{"formula": "Na3Tl2I5", "sg": "R-3m, no. 166", "xc": "r2SCAN+rVV10", "ΔHf [eV atom⁻¹]": -1.2}